Simulation summary

MN12-SX run on LaZnPb (P6_3mc, No. 186) finished: density of states within about 0.2 eV of the Fermi level = 0.496 states/eV per atom
GGA-PBEsol run on Ca3YPt4 (I4/mmm, No. 139), -0.75% [001] uniaxial strain finished: density of states within about 0.2 eV of the Fermi level = 0.311 states/eV per atom, energy relative to the unstrained cell = 0.275 meV/atom, uniaxial stress, positive in tension = -0.571 GPa
DFT-LDA run on ordered Hf0.5Zr0.5Fe2 (F-43m, No. 216) finished: density of states within about 0.2 eV of the Fermi level = 1.329 states/eV per atom, spin polarisation near the Fermi level = -28.59 %, largest spin moment on one atom = 0.871 μB
DFT-LDA run on ordered Sr0.25Ca0.75Cu (P3m1, No. 156) finished: density of states within about 0.2 eV of the Fermi level = 0.528 states/eV per atom
TPSS run on MnIrCoPb (F-43m) finished: density of states within about 0.2 eV of the Fermi level = 0.315 states/eV per atom, mean Fermi velocity = 5.879 10⁵ m/s, spin polarisation near the Fermi level = 66.17 %, largest spin moment on one atom = 3.481 μB
LDA (VWN) run on VCuIn2 (P4/mmm, No. 123) finished: density of states within about 0.2 eV of the Fermi level = 0.611 states/eV per atom, mean Fermi velocity = 2.782 10⁵ m/s
r²SCAN run on FePd4Ni4 (C2/m) finished: density of states within about 0.2 eV of the Fermi level = 0.891 states/eV per atom, spin polarisation near the Fermi level = -75.36 %, largest spin moment on one atom = 3.455 μB
r²SCAN run on Ru2CoAgAl6 (Amm2, No. 38), 20 GPa finished: density of states within about 0.2 eV of the Fermi level = 0.332 states/eV per atom
optB88-vdW run on Sc4PdAu2Ga (R-3m, No. 166) finished: density of states within about 0.2 eV of the Fermi level = 0.742 states/eV per atom
GAM run on GaAlNBi (Pmn2_1, No. 31) finished: density of states within about 0.2 eV of the Fermi level = 0.290 states/eV per atom
WC run on Ba2RuCoO6 (Fm-3m) finished: density of states within about 0.2 eV of the Fermi level = 0.870 states/eV per atom, spin polarisation near the Fermi level = 19.40 %, largest spin moment on one atom = 2.686 μB
r²SCAN run on InAlSe2 (P4/mmm) finished: density of states within about 0.2 eV of the Fermi level = 0.423 states/eV per atom, mean Fermi velocity = 8.551 10⁵ m/s
r²SCAN run on CaFeNiSi2 (I-4m2, No. 119), -3% biaxial (001) strain at constant perpendicular cell length finished: density of states within about 0.2 eV of the Fermi level = 0.370 states/eV per atom, energy relative to the unstrained cell = 28.94 meV/atom, mean in-plane stress, positive in tension = -10.95 GPa
HSE run on HfTiW2Si4 (Pmmm, No. 47) finished: density of states within about 0.2 eV of the Fermi level = 0.392 states/eV per atom
r²SCAN run on RhCu7 (Fm-3m, No. 225), +2% biaxial strain parallel to (001) finished: density of states within about 0.2 eV of the Fermi level = 0.421 states/eV per atom, energy relative to the unstrained cell = 3.390 meV/atom, mean in-plane stress, positive in tension = 2.225 GPa
r²SCAN run on Co3PtAl4 (Im-3m, No. 229) finished: density of states within about 0.2 eV of the Fermi level = 0.316 states/eV per atom, spin polarisation near the Fermi level = 36.64 %, largest spin moment on one atom = 0.798 μB
r2SCAN+rVV10 run on TiSe3 (Cmcm, No. 63) finished: density of states within about 0.2 eV of the Fermi level = 0.070 states/eV per atom
DFT-LDA run on FePdS2 (P-6m2, No. 187), -2% [0001] uniaxial strain finished: density of states within about 0.2 eV of the Fermi level = 0.794 states/eV per atom, mean Fermi velocity = 3.036 10⁵ m/s, largest spin moment on one atom = 0.000 μB, spin polarisation near the Fermi level = -14.52 %
optB88-vdW run on HfAl8 (I4/mmm) finished: density of states within about 0.2 eV of the Fermi level = 0.454 states/eV per atom
WC run on CaWF6 (Fm-3m, No. 225) finished: density of states within about 0.2 eV of the Fermi level = 1.843 states/eV per atom
rMS-RPBEl run on Y5LiIn4 (P4/mmm) finished: density of states within about 0.2 eV of the Fermi level = 0.705 states/eV per atom
r²SCAN run on Mn6ZnSn (P-6m2, No. 187) (remark: not the ground state) finished: density of states within about 0.2 eV of the Fermi level = 0.929 states/eV per atom, spin polarisation near the Fermi level = 5.28 %, largest spin moment on one atom = 2.600 μB
r²SCAN run on BaZnSb2 (P4/nmm, No. 129), +2.4% biaxial (001) strain at constant perpendicular cell length (remark: doubtful) finished: density of states within about 0.2 eV of the Fermi level = 0.120 states/eV per atom
DFT-LDA run on Ru7Rh2Ni (P3m1, No. 156) finished: density of states within about 0.2 eV of the Fermi level = 0.995 states/eV per atom
r²SCAN run on MoRu4Al3 (P4/mmm) finished: density of states within about 0.2 eV of the Fermi level = 0.358 states/eV per atom, shear modulus (Hill average) = 125.3 GPa, Young's modulus (Hill average) = 321.1 GPa, elastic constant C11 = 415.9 GPa, elastic constant C12 = 161.4 GPa, elastic constant C13 = 154.9 GPa
HSEsol run on NbCoNiCu (Pmmm) finished: density of states within about 0.2 eV of the Fermi level = 0.823 states/eV per atom, mean Fermi velocity = 3.039 10⁵ m/s, shear modulus (Hill average) = 45.41 GPa, Young's modulus (Hill average) = 127.8 GPa, Poisson's ratio (Hill average) = 0.407, longitudinal speed of sound in a polycrystal = 5.516 km/s
DFT-LDA run on Pt4AgPdPb2 (I4/mmm, No. 139) finished: density of states within about 0.2 eV of the Fermi level = 0.476 states/eV per atom
rev-vdW-DF2 run on Pt5Cu (P-62m, No. 189) finished: density of states within about 0.2 eV of the Fermi level = 1.617 states/eV per atom
GGA-PBEsol run on Ba2Au6SiGe (P4mm, No. 99), 2 GPa (remark: doubtful: the k-mesh, or the interpolation on it, may be too coarse) finished: density of states within about 0.2 eV of the Fermi level = 0.435 states/eV per atom
GGA-PBEsol run on V2MoSn (Ama2), -0.75% biaxial strain in the (010) plane (remark: doubtful: the average over energy may be far from the value at the Fermi level itself, and can even change the other way) finished: density of states within about 0.2 eV of the Fermi level = 0.629 states/eV per atom
BEEF-vdW run on CaMgSb (I4/mmm, No. 139), -2% [001] uniaxial strain finished: density of states within about 0.2 eV of the Fermi level = 0.236 states/eV per atom, energy relative to the unstrained cell = 2.983 meV/atom, uniaxial stress, positive in tension = -1.746 GPa
r²SCAN run on Li4RhAg3 (R-3m) finished: density of states within about 0.2 eV of the Fermi level = 0.268 states/eV per atom, shear modulus (Hill average) = 15.95 GPa, Young's modulus (Hill average) = 43.94 GPa, elastic constant C11 = 103.8 GPa, elastic constant C12 = 46.37 GPa, elastic constant C13 = 30.97 GPa